formula & case & functional & remark & height above the topmost non-hydrogen atom of the adsorbate-free surface [Å] \\
\hline
clean (0001) surface of β-Si3N4 & Cl atom (bonded to Si; Cl-Si 2.09 Å; one of 2 alike) of intact adsorbed Si2Cl6, adsorbed at a surface density of 0.67 × 10¹⁴ per cm² & r²SCAN+rVV10 & the surface is metastable, as it has a lower form; partly dissociated, with a bond stretched by over 18%; at best metastable, as a reacted form is lower & 2.6 \\
pristine CoSi2(111) terminated by a complete Si–Co–Si triple layer & Hf atom (bonded to 3 N and C, and to 3 Co and Si of the surface) of intact adsorbed HfCp(NMe2)3, adsorbed at a surface density of 0.91 × 10¹⁴ per cm² & r²SCAN+rVV10 & partly dissociated, with a bond stretched by over 18% & 1.8 \\
Al2O3 (amorphous, bare surface) & Cl atom (bonded to Al, and to Al of the surface; Cl-Al 2.61 Å, Cl-surface Al 2.18 Å) of intact adsorbed AlCl3, adsorbed at a surface density of 0.90 × 10¹⁴ per cm² & r²SCAN+rVV10 & one small patch, and a learned potential made the glass; partly dissociated, with a bond stretched by over 18%; a bond of the surface opens & 1.5 \\
clean monoclinic ZrO2(-111) slab & F atom (bonded to C, and to Zr of the surface; F-C 1.44 Å, F-surface Zr 2.56 Å; one of 2 alike) of intact adsorbed hexafluorobutadiene, adsorbed at a surface density of 0.75 × 10¹⁴ per cm² & r²SCAN+rVV10 & at best metastable, as a reacted form is lower & 1.3 \\
bare GaN(10-10) & O atom (bonded to C; O-C 1.14 Å; one of 2 alike) of intact adsorbed W(CO)6, coverage 1.01 per nm² & r²SCAN+rVV10 & at best metastable, as a reacted form is lower & 3.9 \\
bare rutile TiO2(110) & Cl atom (in Cl3Si; bonded to Si, and to Ti of the surface; Cl-Si 2.11 Å, Cl-surface Ti 2.67 Å) of the adsorbed product of the step Si2Cl6 → SiCl3* + SiCl3* (SiCl3 = trichlorosilyl), coverage 0.87 per nm² & r²SCAN+rVV10 & the product may have lower forms & 1.3 \\
clean monoclinic HfO2(001) slab & F atom (bonded to W, and to Hf of the surface; F-W 2.15 Å, F-surface Hf 2.13 Å) of intact adsorbed WF6, adsorbed at a surface density of 0.95 × 10¹⁴ per cm² & r²SCAN+rVV10 & the surface is metastable, as it has a lower form; at best metastable, as a reacted form is lower; a bond of the surface opens & 0.7 \\
bare bixbyite In2O3(111) & F atom (bonded to 2 In of the surface; F-surface In 2.20 to 2.24 Å; one of 2 alike) of reacted NF3 (split into NO (with O from the slab, on O) and 3 × F (on In)), coverage 0.56 per nm² & r²SCAN+rVV10 & other products may be lower & 0.4 \\
dimer-reconstructed Si0.5Ge0.5(100) bearing OH on Si and H on Ge in all dimers, in an alternating left-right pattern along the row & F atom (bonded to Si of the surface; F-surface Si 1.65 Å) of reacted SF6 (split into F4S (with no bond to the surface) and 2 × F (on Si)), adsorbed at a surface density of 0.82 × 10¹⁴ per cm² & r²SCAN+rVV10 & one random arrangement of the alloy; other products may be lower & -1.9 \\
partially F-terminated AlN(0001) (three F to every four top Al atoms) & Cl atom (bonded to Al, and to Al of the surface; Cl-Al 2.56 Å, Cl-surface Al 2.21 Å) of intact adsorbed AlCl3, adsorbed at a surface density of 1.00 × 10¹⁴ per cm² & r²SCAN+rVV10 & the slab has an unscreened polarization field; partly dissociated, with a bond stretched by over 18%; at best metastable, as a reacted form is lower; a bond of the surface opens & 0.5 \\